Simulation summary

A C atom (in CH2O; bonded to 2 H and O, and to O of the surface) of reacted HCHO (turned into CH3O2 (with OH from the slab, on Si)) on α-quartz SiO2(0001) with a geminal silanol density of 9.7 nm⁻² (surface concentration Γ = 0.70 nm⁻²) was studied in r²SCAN on r²SCAN+rVV10 geometries (remark: other products may be lower), where its ground-state QTAIM charge of C equals 1.08 e, its C Bader charge (core-hole state, incl. hole charge) equals -0.03 e and its adsorbate's uptake of Bader electrons in response to core ionisation (overstates the charge transfer) equals 0.69.